Simulation summary

LDA gives Ga4AlP5 (R3m) (-2.25% biaxial strain in the (0001) plane, other dimensions held) a hole eff. mass (directional harmonic avg.) of 0.248 m_e, an elastic strain energy of 15.21 meV/atom and a ⟨σ∥⟩ (tension positive) of -5.608 GPa.

PBE predicts that AgDyS2 (R-3m) has an E_f of -1.25 eV/atom.

Experimentally, unstrained SnTe (Fm-3m) has a density of 6.15 g/cm³ (solid at the melting point). PBEsol predicts that rock-salt SnTe (Fm-3m, No. 225) (-1% (001) biaxial strain) has a density ρ of 6.736 g cm⁻³, an average distance from each atom to its closest neighbor of 3.109 Å, a minimum first-shell distance around Sn of 3.109 Å, a distance from tin to the furthest atom in its first coordination sphere of 3.142 Å and an out-of-plane strain normal to (001) of 0.017 %.

r2SCAN predicts that LuCN (C2/m, No. 12) has a V/N of 13.1 A^3/atom.

PW91 gives Li2Co3VO8 (R-3m, No. 166) a theoretical E_gap of 0.25 eV.

LDA predicts that FeSb2 (Pa-3, No. 205) (remark: doubtful: it includes the strain energy of another functional's geometry) has a total energy with respect to the Pnnm structure of 226.7 meV/atom.

WC gives Mg2CdZn3Se6 (P3m1) (+0.5% biaxial strain in the (11-20) plane) a hole eff. mass (directional harmonic avg.) of 0.404 m_e, an elastic strain energy of 0.350 meV/atom and a ⟨σ∥⟩ (tension positive) of 0.407 GPa.

PET-OMAD-S (machine-learned potential) gives NbMoN2 (P-3m1, No. 164) a single-crystal elastic constant C44 of 255.0 GPa.